DFT results

the gas-phase dissociation Ru(PF3)4⁺ → Ru(PF3)3⁺ + PF3 was studied in ωB97M-V//ωB97X-D3(BJ) (remark: not checked against measurements), where its dissociation energy D_0 equals 1.65 eV.
Within HISS, O vacancy near the amorphous Al2O3/amorphous InGa3Zn2O8 interface (distance to interface 1 = 0.3 Å, in a-InGa3Zn2O8, nearest neighbors 1 × Al, 1 × Ga, 1 × Zn) (remark: one site in one model; shallow levels aren't counted; includes a wider rearrangement of the stack; a lower structure may be missing) is found to have a thermodynamically stable charge state with E_F at the valence band maximum of amorphous InGa3Zn2O8 of 2 e and an equilibrium charge state at E_F = E_C in a-InGa3Zn2O8 of 0.00 e.
Within LAK on r²SCAN geometries, a Ga atom (bonded to 5 O; 3.54 Å from the defect) at an O vacancy (charge +2; the missing O was bonded to 1 Ga and 2 Zn; nearest metals Ga at 1.9 Å, Zn at 2.9 Å, Ga at 2.9 Å, Zn at 3.0 Å and Zn at 3.1 Å) in amorphous gallium zinc oxide with an atomic Ga:Zn ratio of 2:1 (remark: such values missed their lab check; a learned potential made the glass) is found to have a ⁷¹Ga quadrupolar coupling constant C_Q of 11.3 MHz.
gaseous Mo(iPrCp)2⁺ (quartet, cation of: bis(isopropylcyclopentadienyl)molybdenum) was studied in PBE0-D3(BJ)//ωB97X-D3(BJ), where its electronic energy difference E(doublet) − E(quartet) equals 0.28 eV.
Within GGA-PBEsol, a rock-salt MgO supercell with 2 of its 16 Mg atoms replaced by Be (one quasi-random supercell, film orientation: (001), biaxial strain: +2%, space group: P1, pseudocubic axes: a ≤ b) (remark: not checked against measurements; includes local shifts around the defects) is found to have an average polar shift of Mg in the a direction of 0.034 Å, a mean polar off-centring of magnesium along the b axis of 0.020 Å, a polar displacement parallel to c averaged over magnesium sites of 0.022 Å and a point-charge polarization with formal ionic charges of 20.0 μC/cm2.
The etch step (*Ge)GeF3 + HF(g) + NH3(g) → *GeH + GeF4(g) + NH3(g) (HF breaking the last Ge-Ge back bond, with NH3 as the proton's relay; once the site has reacted with 2 HF) on Ge(110), with one H on each top Ge atom (1.36 nm² cell) was studied in r²SCAN+rVV10 (remark: the saddle covers only a later part of the step), where its zero-point energy contribution to the activation energy from the adsorbed state equals -0.10 eV and its zero-point energy correction to the transition-state energy, relative to the separated reactants equals 0.05 eV.
Within r²SCAN+rVV10, the etch step (*GeH)(*Si)2Si(OH) + H2O(g) → (*Si)2Si(OH)2 + *GeH2 (H2O breaking the Si-Ge dimer bond) on Si0.5Ge0.5(100)(2×1) with two H per dimer (one on each atom) (1.22 nm² surface cell, reaction at Si breaking its 2.47 Å bond, initial-state bond distances 1.66 Å (O), 2.35 Å (Si), 2.36 Å (Si) and 2.47 Å (Ge)) (remark: not checked against measurements; one random arrangement of the alloy) is found to have an energy of adsorption before reaction (negative = favourable) of -0.46 eV and a ΔE (separated reactants → product) of -1.03 eV.
Within r²SCAN molecular dynamics, the recoil ejection of F from the surface of (110) surface of tungsten, initially bare, with 10.6 fluorine atoms added per square nanometer (topmost F, bonded to 2 W atoms of the slab, initial velocity along the outward normal, 0.85 nm² supercell, T = 0 K) (remark: this method missed its lab check on differences between elements' cohesive energies) is found to have a min. recoil energy required for ejection of 5.36 eV and a threshold recoil energy / frozen-atom removal energy of 1.01.
Within LAK on r²SCAN geometries, an O atom (bonded to 1 In and 3 Zn; 3.32 Å from the defect) at an O vacancy (charge 0; the missing O was bonded to 4 Zn; nearest metals Zn at 1.5 Å, Zn at 1.8 Å, Zn at 2.0 Å, Zn at 2.4 Å and Zn at 3.2 Å) in amorphous indium zinc oxide with an atomic In:Zn ratio of 1:5 (remark: such values missed their lab check; a learned potential made the glass) is found to have a ¹⁷O NMR quadrupolar coupling parameter C_Q of -2.14 MHz.
The C–Al complex (C_O–Al_Zr) in ordered Hf0.5Zr0.5O2 [Pc, no. 7] (polar orthorhombic phase, Hf and Zr in alternate (001) planes, charge +3, on the O site with 2 Zr at 2.04 to 2.16 Å and 1 Hf at 2.13 Å, atom: Al with 5 O at 1.80 to 2.33 Å, 1 C at 1.96 Å, 1 Hf at 2.89 Å and 1 Zr at 2.89 Å, part of the defect) was studied in PBEsol ΔSCF on r²SCAN geometries (remark: such values missed their lab check, which had only other elements), where its Al 2p core-level shift with respect to Al_Hf in the -1 charge state equals -0.35 eV.
Within RPBE on r²SCAN geometries, Cu on Mo's site at the top of the slip by 1/2[1-11] on (110) in molybdenum (Mo) [Im-3m, no. 229] (remark: not checked against measurements) is found to have a ΔE_seg (site adjacent to the fault plane, nearest position, negative = segregation favored) of -0.650 eV.
Within ωB97M-V without VV10//ωB97X-D3(BJ), gaseous TaCl(OEt) (name: chloro(ethoxo)tantalum) (remark: not checked against measurements; a ground state's spin is unsure; spin-contaminated) is found to have a static isotropic electronic polarizability α_iso of 14.9 Å3.
S on the O site in IGZO (InGaZnO4) [P2/m, no. 10] (ordered cation arrangement, at the O site with 1 Ga and 3 In nearest neighbours, mean distance 2.15 Å, net magnetization 0 μB in charge state +6 and 1 μB in charge state +5, metastable structure in charge state +6) was studied in HSE (remark: it has rearranged away from the named sites; the same atoms are lower as another defect; one charge is never the lowest (negative U); an unsure charge correction), where its ε(6+/5+) − E_v equals 1.31 eV and its E_c − ε(6+/5+) equals 1.71 eV.
Within r²SCAN+rVV10, ZrO2:Ce (Pca2₁, Ce on 18.8% of cation sites) (zero stress, one Zr26Ce6O64 SQS supercell, coherent switching path through the t-phase) is found to have a V_TS per cation of 35.26 Å3 and a calculated band gap (at the transition state) of 2.36 eV.
An In atom (neighbours O at 2.07, 2.11, 2.13, 2.17, 2.19 and 2.47 Å; nearest metal In at 3.23 Å; 5.08 Å from the defect) at an O vacancy holding one H (charge 0; as H on metal; the missing O was bonded to 3 In and 1 Zn; nearest metals In at 1.9 Å, Ga at 1.9 Å, In at 2.5 Å, In at 3.0 Å and Zn at 3.0 Å) in amorphous In-Ga-Zn oxide (In:Ga:Zn = 4:1:1) was studied in HSE06 on r²SCAN geometries (remark: a learned potential made the glass; the structure isn't a minimum in HSE06; it may ionize in a larger cell; this form is never the stable one in HSE06), where its site-projected s spin magnetisation (PAW sphere) equals 0.001 electrons, its l = 1 projected spin population in the atom's PAW augmentation sphere equals 0.000 electrons and its on-site d spin population (PAW sphere) equals 0.000 electrons.
Within ωB97M-V//ωB97X-D3(BJ), gaseous Cu(CO) (name: carbonylcopper) is found to have a Cu 4s character of the orbital vacated on vertical ionization of 62 %, a C 2p character of the orbital vacated on vertical ionization of 10 %, a C 2s character of the orbital vacated on vertical ionization of 8 %, an O 2p character of the orbital vacated on vertical ionization of 5 %, a share of the vertical-ionization hole orbital not accounted for by the isolated atoms' occupied shells of 13 % and a root-mean-square (RMS) radius of the orbital from which the electron is removed in vertical ionization of 1.9 Å.